Calculated properties

formula & system & functional & remark & E_B(O 1s) (adsorbate-free surface E_vac = 0, calibrated to one experimental line) [eV] & O 1s chemical shift referenced to the substrate's own O 1s line [eV] \\
\hline
dehydrated amorphous SiO2 with strained, exposed Si sites and 1.4 free OH/nm² & surface O atom (bonded to Si, and to Hf of the adsorbate; 0.1 Å above the adsorbate-free surface's top heavy atom) beside reacted HfCp2Me2 (split into C11H13Hf (on O) and CH3 (on Si)), adsorbed at an areal density of 0.69/nm² & HSE06 ΔSCF on r2SCAN+rVV10 geometries & its lab check passed, but had no case like this; one small patch, and a learned potential made the glass; the surface is metastable, as it has a lower form; other products may be lower & 536.32 & -1.84 \\
hydroxylated m-HfO2(-111) slab with 2.3 singly coordinated and 2.3 bridge-bonded OH groups per nm² of surface & surface O atom (bonded to H and Hf, and to C of the adsorbate; 0.3 Å above the adsorbate-free surface's top heavy atom) beside intact adsorbed acetone, adsorbed at an areal density of 0.76/nm² & PBEsol ΔSCF on r2SCAN+rVV10 geometries & its lab check passed, but had no case like this; a bond of the surface opens & 538.11 & 2.76 \\